Crystal	Space group	Case	Method	Remark	E_surf [J m⁻²]
Ag2Ca3	No. 127	(100) slab, film thickness 12.0 Å	vdW-DF-cx	doubtful: it includes the strain energy of another functional's geometry	0.78
InAu2Sr	No. 194	(10-10) slab, film thickness 12.4 Å	MACE-MPA-0 (machine-learned potential)	-	0.70